With one-shot HSE06 on r2SCAN+rVV10 orbitals and geometries, we obtain for a free-standing (110)-cut membrane of rutile-structured TiO$_2$ (P42/mnm) comprising 6 cationic layers (2×1 cell, bare, doped with 2 La for Ti and 1 O vacancy per 38 Å² cell, dopants in the outermost cation layer) (remark: not checked against measurements) a solution energy (taking up hexagonal La2O3 and giving off rutile TiO2) of 0.157 eV per La.